Crystal  Symmetry  Method  Remark  Mixing energy relative to MgS and MgTe in the R3m structure [meV per atom]
Mg2TeS  Pm  r2SCAN+D3(BJ)  doubtful: it includes the strain energy of another functional's geometry  35.52